Crystal & Space group & System & expt. & Functional & Remark & Result \\
\hline
InS & P63/mmc & sheet, 1 layer & - & HSE06@PBE & - & CBM depth below vacuum 4.22 eV \\
trigonal Zn₆S₅Se & P3m1 & arsenic on the sulfur site (AsS) (site 5 of 5), sublattice concentration 1/20 & - & LDA & doubtful: it includes the strain energy of another functional's geometry & substitutional energy 2.71 eV \\
TaNbC & P3m1 & (11-20) surface, 7.8 Å film & - & GGA-PBEsol & doubtful: it includes the strain energy of another functional's geometry & surface energy 3.53 J/m^2 \\
WO3 & P-421m & - & WO3 (P21/c): band gap 2.6 eV & GGA-PBE & - & calculated max. energy gap near EF 1.185 eV; calculated energy of the lowest unoccupied state relative to the highest occupied state 1.185 eV \\
triclinic Li₄Al₃GaO₈ & P1 & - & - & r²SCAN & - & formation energy from the elements -2.83 eV/atom \\
trigonal Ga₃AlAs₄ & P3m1 & neutral arsenic vacancy (VAs) (site 4 of 4), 32-atom simulation cell, with respect to the elemental phases & - & GGA-PBEsol & - & defect formation enthalpy ΔHf 2.97 eV \\
trigonal Ga₄Se₃S & P3m1 & neutral sulfur-on-selenium antisite (SSe) (site 2 of 3), referenced to the elemental phases, 32 atoms per supercell, biaxial ε∥ = +2% in (0001) & - & PBE+D3(BJ) & - & defect formation enthalpy ΔHf -0.27 eV \\
Nb2WCN2 & Amm2 & (010) surface, 8.8 Å film & - & GGA-PBEsol & - & surface energy 3.16 J/m^2 \\
rhombohedral GeTiSn₂O₈ & R3m & - & - & GGA-PBEsol & - & calculated bandgap energy 2.51 eV \\
monoclinic HfTa₂MoW₂C₆ & Pm & - & - & PET-OMat-S (machine-learned potential) & doubtful: the cell and its end members may not have kept one structure & ΔH_mix relative to HfTa₂Mo₃C₆ (Pm) and HfTa₂W₃C₆ (Pm) -0.099 meV/atom \\
monoclinic SnSSe & Cm & 2D form, 2 monolayers & - & r²SCAN+D3(BJ) & doubtful & ionization potential 6.44 eV \\
rhombohedral AlBN₂ & R3m & (112̄0) face, 5.7 Å thick film & - & GGA-PBE & - & CBM depth below vacuum 2.68 eV \\
monoclinic HfZrS₄ & C2/m & - & - & PBE0@PBE & - & calculated lowest direct band-gap energy E_dir 2.347 eV \\
rutile (titanium(IV) oxide) & - & (100) face, 4.6 Å thick film & bulk TiO2 (rutile, P42/mnm): smallest direct gap 3.2 eV & GGA-PBEsol & - & calculated lowest direct band-gap energy E_dir 3.340 eV \\
monoclinic Al₂Ga₆Te₃Se₃S₂ & Pm & - & - & HSE06@PBE & - & calculated bandgap energy 1.57 eV \\
tetragonal Fe₂Co₆PdPtNi₆ & I4mm & - & - & AM05 & - & electronic DOS in a window of about ±0.4 eV centered on the Fermi energy 1.137 states/eV per atom; spin polarisation near the Fermi level -62.02 %; maximum site-projected spin moment 2.760 μ_B \\
tetragonal K₂TaNbO₆ & P4/mmm & zirconium on the tantalum site (ZrTa), sublattice concentration 1/4 & - & GGA-PBEsol & doubtful: the moment doesn't fit the electron count, so bands are partly filled on this k-mesh & total spin magnetic moment of the cell 0.515 μ_B; maximum site-projected spin moment 0.028 μ_B \\
cubic Li₄Zn₄AsP₃ & P4̄3m & aluminum on the zinc site (AlZn), sublattice concentration 1/8 & - & LDA & - & calculated max. energy gap near EF 0.806 eV; calculated energy of the lowest unoccupied state relative to the highest occupied state 0.000 eV \\
trigonal ScYAlN₃ & P3m1 & (112̄0) face, 6.3 Å thick film & - & GGA-PBEsol & - & calculated lowest direct band-gap energy E_dir 1.505 eV \\
orthorhombic Sn₃ZnO₄ & Pmm2 & - & - & PBE+D3(BJ) & without LO-TO splitting & top zone-centre optical mode 530 cm⁻¹ \\
alpha-SnO & P4/nmm & sheet, 2 layers & - & PBE+D3(BJ) & - & mean nearest-neighbour distance 2.238 Å; out-of-plane distance between the outermost atoms 7.154 Å; average interlayer distance d 4.806 Å \\
C40 niobium disilicide & - & (0001) face, 8.8 Å thick film & NbSi2 (P6222): work function 4.18 eV (298 K) & GGA-PBE & - & work function φ 3.98 eV \\
monoclinic TaMoSe₄ & Cm & 2D form, 2 monolayers & - & LDA & - & electronic density of states at the Fermi level N(EF) 0.565 states/eV per atom \\
monoclinic NbW₂SiGe₅ & Cm & - & - & GGA-PBEsol & - & smallest interatomic separation 2.636 Å \\